DFT results

Compound & Symmetry & Case & Theory & Remark & Average DOS within approximately ±0.2 eV of the Fermi level [states/eV per atom] \\
\hline
rhombohedral AuInSn$_2$(11$\bar{2}$0) surface & R3m & 4.3 Å thick layer & DFT-LDA & doubtful & 0.469 \\
CaMgAuIn & - & (110)-oriented film, around 12 Å in thickness, indices relative to the ordered structure's axes & HSE12s & - & 0.457 \\
orthorhombic Sc$_2$Ni$_2$Si(100) surface & Immm & 3.9 Å thick layer & SOGGA & - & 0.939 \\
monoclinic Hf$_2$Nb$_2$CN$_3$(110) surface & P2/m & 8.0 Å thick layer & DFT (r2SCAN) & - & 0.347 \\